Compound & System & Method & Remark & Result \\
\hline
reaction Pt(CH3)3(Cp)* → Pt(CH3)3* + (Cp)* on Si-terminated PtSi(011) (axes b < a < c) precovered with 3.8 N(CH3)2 per nm² & periodic surface cell of 1.58 square nanometres & harmonic transition-state theory on RPBE//rev-vdW-DF2 & DFT didn't follow the whole path; may be too fast, as any rise to the separated fragments isn't counted; the reactant is unbound in this method, so this means little & log10 of the forward rate coefficient in s⁻¹ at 200 °C -12.4; log10 of the forward rate coefficient in s⁻¹ at 300 °C -8.2; log10 of the forward rate coefficient in s⁻¹ at 400 °C -5.2 \\
the reaction BH3* → BH2* + H* on Rh(111) precovered with 2.5 Me-amd per nm² & 1.57 nm² cell, Me-amd: N,N'-dimethylacetamidinate & harmonic transition-state theory on optB88-vdW//rev-vdW-DF2 & the same calculation in rev-vdW-DF2 missed its lab check on clean surfaces' barriers & log10 of the forward rate coefficient in s⁻¹ at 200 °C 12.5; log10 of the forward rate coefficient in s⁻¹ at 300 °C 12.7; log10 of the forward rate coefficient in s⁻¹ at 400 °C 12.9; log10 of the backward rate constant in site⁻¹ s⁻¹ at 300 °C and unit coverages 10.8 \\
Mo(C6H6)* ⟶ Mo* + C6H6* dissociation on the Si-terminated (110) facet of Mo5Si3 & - & harmonic transition-state theory on r2SCAN+rVV10//rev-vdW-DF2 & the same calculation in rev-vdW-DF2 missed its lab check on barriers; only an estimate, as no saddle converged & log10 of the forward rate coefficient in s⁻¹ at 200 °C -14.1; log10 of the forward rate coefficient in s⁻¹ at 300 °C -9.4; log10 of the forward rate coefficient in s⁻¹ at 400 °C -6.1 \\
dissociation of adsorbed CH3OH into adsorbed CH2OH and H on F-precovered Mo(321) (10.8 F atoms per nm²) & periodic surface cell of 1.11 square nanometres & harmonic transition-state theory on RPBE//rev-vdW-DF2 & the reactant is unbound in this method, so this means little & log10 of the forward rate coefficient in s⁻¹ at 200 °C -0.2; log10 of the forward rate coefficient in s⁻¹ at 300 °C 2.0; log10 of the forward rate coefficient in s⁻¹ at 400 °C 3.7 \\
reaction AlCpI2* → AlI2* + (Cp)* on Al/Cu-terminated θ-CuAl2(101) & - & harmonic transition-state theory on rev-vdW-DF2 & this method missed its lab check on barriers & log10 of the forward rate coefficient in s⁻¹ at 200 °C 6.4; log10 of the forward rate coefficient in s⁻¹ at 300 °C 7.4; log10 of the forward rate coefficient in s⁻¹ at 400 °C 8.1; log10 of the backward rate constant in site⁻¹ s⁻¹ at 300 °C and unit coverages 9.7; reactive sticking coefficient at 300 °C (log10) 0.0 \\
CHCHCCH* dissociation into C2H2* and CHC* on Ir(100) & - & harmonic transition-state theory on rev-vdW-DF2 & this method missed its lab check on barriers & log10 of the forward rate coefficient in s⁻¹ at 200 °C 1.0; log10 of the forward rate coefficient in s⁻¹ at 300 °C 3.2; log10 of the forward rate coefficient in s⁻¹ at 400 °C 4.7; log10 of the backward rate constant in site⁻¹ s⁻¹ at 300 °C and unit coverages -0.2 \\
reaction Hacac* → acac* + H* on Ni/Si-terminated NiSi(010) (axes b < a < c) & Hacac: acetylacetone (enol), acac: acetylacetonate & harmonic transition-state theory on r2SCAN+rVV10//rev-vdW-DF2 & the same calculation in rev-vdW-DF2 missed its lab check on barriers & log10 of the forward rate coefficient in s⁻¹ at 200 °C 10.8; log10 of the forward rate coefficient in s⁻¹ at 300 °C 11.2; log10 of the forward rate coefficient in s⁻¹ at 400 °C 11.5; log10 of the backward rate constant in site⁻¹ s⁻¹ at 300 °C and unit coverages 0.7; reactive sticking coefficient at 300 °C (log10) 0.0 \\
the reaction SiH3N(CH3)2* → SiH2N(CH3)2* + H* on Si-terminated tetragonal MoSi2(112) precovered with 14.5 F per nm² & 1.24 nm² cell & harmonic transition-state theory on optB88-vdW//rev-vdW-DF2 & the same calculation in rev-vdW-DF2 missed its lab check on clean surfaces' barriers; the surface itself rearranges; the layer has a lower arrangement that the search missed; the barrier may be too high, as the path starts above the reactants' lowest state; the layer rearranges into a higher form than its reference, and a lower one may exist; may include a further rebuilding of the surface; may be too fast, as any rise to the separated fragments isn't counted & log10 of the forward rate coefficient in s⁻¹ at 200 °C -0.6; log10 of the forward rate coefficient in s⁻¹ at 300 °C 1.9; log10 of the forward rate coefficient in s⁻¹ at 400 °C 3.7 \\
RhCl3* → RhCl2* + Cl* (MnP-type RhSi(011), b < a < c, Si-terminated, precovered with 12.6 Si nm⁻²) & periodic surface cell of 1.58 square nanometres & harmonic transition-state theory on rev-vdW-DF2 & this method missed its lab check on clean surfaces' barriers; the surface itself rearranges; the layer rearranges into a higher form than its reference, and a lower one may exist; it may split as it lands; the search may have missed a lower arrangement of the layer; only an estimate, as no saddle converged; may be too fast, as any rise to the separated fragments isn't counted & log10 of the forward rate coefficient in s⁻¹ at 200 °C 8.1; log10 of the forward rate coefficient in s⁻¹ at 300 °C 8.8; log10 of the forward rate coefficient in s⁻¹ at 400 °C 9.3 \\
the reaction AlH3(N(CH3)3)* → AlH3* + N(CH3)3* on Al-terminated RuAl(100) precovered with 7.4 CO per nm² & 1.07 nm² cell & harmonic transition-state theory on RPBE//rev-vdW-DF2 & only an estimate, as no saddle converged; may be too fast, as any rise to the separated fragments isn't counted & log10 of the forward rate coefficient in s⁻¹ at 200 °C 5.6; log10 of the forward rate coefficient in s⁻¹ at 300 °C 7.0; log10 of the forward rate coefficient in s⁻¹ at 400 °C 8.1; common logarithm of the reaction probability per surface collision from the gas phase at 300 °C, layer blocking not included -4.3 \\
the reaction AlH(dmap)* → Al(dmap)* + H* on Al-terminated Ni2Al3(10-11) & dmap: 1-dimethylamino-2-propoxide & harmonic transition-state theory on optB88-vdW//rev-vdW-DF2 & the same calculation in rev-vdW-DF2 missed its lab check on barriers & log10 of the forward rate coefficient in s⁻¹ at 200 °C 8.4; log10 of the forward rate coefficient in s⁻¹ at 300 °C 9.2; log10 of the forward rate coefficient in s⁻¹ at 400 °C 9.8; log10 of the backward rate constant in site⁻¹ s⁻¹ at 300 °C and unit coverages 8.5 \\
the reaction SiH3N(CH3)2* → N(CH3)2* + SiH3* on Ni-terminated δ-Ni2Si(100) (axes b < a < c) precovered with 3.8 N(CH3)2 per nm² & 1.05 nm² cell & harmonic transition-state theory on rev-vdW-DF2 & this method missed its lab check on clean surfaces' barriers; the surface itself rearranges; the layer rearranges into a higher form than its reference, and a lower one may exist; the barrier may be too high, as the path starts above the reactants' lowest state; may be too fast, as any rise to the separated fragments isn't counted & log10 of the forward rate coefficient in s⁻¹ at 200 °C -10.2; log10 of the forward rate coefficient in s⁻¹ at 300 °C -6.4; log10 of the forward rate coefficient in s⁻¹ at 400 °C -3.8 \\